First-principles data

According to GGA-PBEsol, PtCu (space group #187) has a resistivity of a square wire of width 8 nm at 300 K of 8.2 micro-ohm cm. At the GGA-PBEsol level, Heusler YMgZn2 shows a resistivity of a square wire of width 8 nm at 300 K of 23.9 micro-ohm cm. According to GGA-PBEsol, ThPt (space group Cmcm) has a resistivity of a square wire of width 8 nm at 300 K of 26.5 micro-ohm cm. According to GGA-PBEsol, KAlGe (space group P4/nmm) has a resistivity of a square wire of width 8 nm at 300 K of 87.5 micro-ohm cm. According to GGA-PBEsol, Na2PdF (space group #166) has a resistivity of a square wire of width 8 nm at 300 K of 18.9 micro-ohm cm. At the GGA-PBEsol level, MgPt2Cd (space group P4/mmm) shows a resistivity of a square wire of width 8 nm at 300 K of 14.7 micro-ohm cm. At the GGA-PBEsol level, Na2LiTl2 (space group #139) shows a resistivity of a square wire of width 8 nm at 300 K of 22.4 micro-ohm cm. According to GGA-PBEsol, YNi2Al3 (space group #191) has a resistivity of a square wire of width 8 nm at 300 K of 22.3 micro-ohm cm. At the GGA-PBEsol level, LiPt2Zn (space group P4/mmm) shows a resistivity of a square wire of width 8 nm at 300 K of 18.1 micro-ohm cm. According to GGA-PBEsol, SrCo2GeSi (space group I4mm) has a resistivity of a square wire of width 8 nm at 300 K of 25.2 micro-ohm cm. At the GGA-PBEsol level, LiRh2Ge (space group Fm-3m) shows a resistivity of a square wire of width 8 nm at 300 K of 16.8 micro-ohm cm. At the GGA-PBEsol level, LiMg3In2 (space group #123) shows a resistivity of a square wire of width 8 nm at 300 K of 13.0 micro-ohm cm. According to GGA-PBEsol, Pd4CuInSi (space group #123) has a resistivity of a square wire of width 8 nm at 300 K of 19.1 micro-ohm cm. According to GGA-PBEsol, SrLaCd2Ge2 (space group P-3m1) has a resistivity of a square wire of width 8 nm at 300 K of 113.8 micro-ohm cm. At the GGA-PBEsol level, TiCuSiAs (space group #129) shows a resistivity of a square wire of width 8 nm at 300 K of 53.5 micro-ohm cm. According to GGA-PBEsol, Zr2Si2SbTe (space group #99) has a resistivity of a square wire of width 8 nm at 300 K of 42.0 micro-ohm cm.